DFT results

Q: What does r2SCAN+rVV10 give for the (001) face of Co$_5$Ni$_2$ intermetallic in C2/m, No. 12 (10.8 Å thick) (remark: doubtful: it includes the strain energy of another functional's geometry)?
A: The surface formation energy is 3.00 J/m2.